{"compound": "La2PtAuAl6", "space_group": "Cm", "system": "(010) facet, t_film = 6.5 Å", "method": "PBEsol", "remark": "doubtful", "electronic density of states near the Fermi level (within about 0.2 eV) [states/eV per atom]": 0.678}
{"compound": "TaMo", "space_group": "Cmmm", "system": "(010) surface, 6.9 Å film", "method": "PBEsol", "electronic density of states near the Fermi level (within about 0.2 eV) [states/eV per atom]": 0.954}
{"compound": "CoRhAl4", "space_group": "R-3m", "system": "(11-20) facet, t_film = 8.1 Å", "method": "WC", "electronic density of states near the Fermi level (within about 0.2 eV) [states/eV per atom]": 0.469}
{"compound": "Ti4InC2Sb", "space_group": "P-6m2", "system": "(11-20) facet, t_film = 8.0 Å", "method": "PBE", "electronic density of states near the Fermi level (within about 0.2 eV) [states/eV per atom]": 0.647}